Q: What does DFT-r2SCAN give for BeAsH (Pmc21)?
A: The r2SCAN gap without the coupling is 0.36 eV.